Simulation summary

formula & case & functional & remark & result \\
\hline
V_O defect in amorphous Ga-Zn oxide, Ga/Zn = 1/5 & mean over samples, Fermi level at the conduction band minimum, against ½O₂ & DD-PBE0 & a learned potential made the glass; not checked against measurements & lowest formation energy plus long-range migration barrier (charge +2) 5.32 eV \\
O-site vacancy in a low-density amorphous InGaZnO₄ model (5.24 g/cm³) & N = 168 atoms, sample 6, E_F − E_CBM = 0, with respect to ½O₂ & HSE & a learned potential made the glass; not checked against measurements; corrected for the glass's own relaxation & lowest formation energy plus long-range migration barrier (charge +2) 4.58 eV \\
interstitial H in amorphous In-Ga-Zn oxide (In:Ga:Zn = 3:1:2) & 168-atom sample no. 7, Fermi level at the conduction band minimum, against ½H2 & DD-PBE0 & a learned potential made the glass; the activation energy is too high, to judge by measurements & lowest formation energy plus long-range migration barrier (charge +1) 0.47 eV \\
interstitial H in a non-crystalline In-Ga-Zn mixed oxide (In:Ga:Zn = 1:2:1 by moles of metal) & N = 171 atoms, sample 7, E_F − E_CBM = 0, with respect to ½H₂ & HSE & a learned potential made the glass; the activation energy is too high, to judge by measurements & lowest formation energy plus long-range migration barrier (charge +1) 0.59 eV \\
interstitial H in amorphous In-Ga oxide (In:Ga = 2:1) & 180-atom sample no. 6, Fermi level at the conduction band minimum, against ½H2 & HSE & a learned potential made the glass; the activation energy is too high, to judge by measurements & lowest formation energy plus long-range migration barrier (charge +1) 0.22 eV \\
interstitial H in amorphous Ga2O3 & 180-atom sample no. 1, Fermi level at the conduction band minimum, against ½H2 & HSE & a learned potential made the glass; the activation energy is too high, to judge by measurements & lowest formation energy plus long-range migration barrier (charge +1) 1.27 eV \\
interstitial H in a non-crystalline In-Ga-Zn mixed oxide (In:Ga:Zn = 2:3:1 by moles of metal) & N = 174 atoms, sample 4, E_F − E_CBM = 0, with respect to ½H₂ & r²SCAN & a learned potential made the glass; the activation energy is too high, to judge by measurements & lowest formation energy plus long-range migration barrier (charge +1) 0.07 eV \\
oxygen vacancy in amorphous indium–gallium–zinc oxide (In:Ga:Zn atomic ratio 2:1:3) & mean over samples, Fermi level at the conduction band minimum, against ½O₂ & DD-PBE0 & a learned potential made the glass; not checked against measurements & lowest formation energy plus long-range migration barrier (charge +2) 3.70 eV \\
oxygen vacancy in amorphous indium–gallium–zinc oxide (In:Ga:Zn atomic ratio 3:1:1) & N = 168 atoms, sample 7, E_F − E_CBM = 0, with respect to ½O₂ & DD-PBE0 & a learned potential made the glass; not checked against measurements; the highest saddle's energy is only estimated; corrected for the glass's own relaxation & lowest formation energy plus long-range migration barrier (charge +2) 3.14 eV \\
interstitial H in a non-crystalline In-Ga-Zn mixed oxide (In:Ga:Zn = 3:2:1 by moles of metal) & N = 174 atoms, sample 8, E_F − E_CBM = 0, with respect to ½H₂ & r²SCAN & a learned potential made the glass; the activation energy is too high, to judge by measurements & lowest formation energy plus long-range migration barrier (charge +1) -0.04 eV \\
interstitial H in non-crystalline In-Zn oxide of metal ratio In:Zn = 1:3 & N = 153 atoms, sample 7, E_F − E_CBM = 0, with respect to ½H₂ & HSE06 (relaxed in HSE06) & a learned potential made the glass; the activation energy is too high, to judge by measurements; the highest saddle's energy is only estimated & lowest formation energy plus long-range migration barrier (charge +1) -0.02 eV \\
an O vacancy in amorphous In-Ga-Zn oxide (In:Ga:Zn = 1:3:2) & mean over samples, Fermi level at the conduction band minimum, against ½O2 & HSE & a learned potential made the glass; not checked against measurements & lowest formation energy plus long-range migration barrier (charge +2) 4.41 eV \\